DFT results

1. C1 P3 Sc8 Te3 (space group R$\bar{3}$m): DFT-r2SCAN mean Bader basin volume V$_{Bader}$ of Sc 12.4 Å3, mean Bader basin volume V$_{Bader}$ of C 19.7 Å3, mean Bader basin volume V$_{Bader}$ of P 32.0 Å3, mean Bader basin volume V$_{Bader}$ of Te 40.4 Å3